DFT results

formula	symmetry	system	theory	result
BiFIO₆P	P2₁/c	-	r2SCAN+rVV10	cell volume per atom 14 Å^3/atom
Li3CaHf8Zr4N16	I4/mmm	-	r2SCAN	lowest of the three principal plasma energies 5.33 eV; middle principal plasma frequency normalised by the highest 1; planar-surface αs 45 %; luminous transmittance in daylight (10 nm film) 83 %; localised surface plasmon Q factor (−ε1/ε2) for 633 nm light 0.00; optical reflectivity at a wavelength of 633 nm 6 %
AlV₃Zr₂	P6₃/mmc	(112̄0)-oriented surface	r2SCAN	E_surf 1.9 J m-2
NF3	P63mc	(10-10) surface	r2SCAN	ionization energy 9.0 eV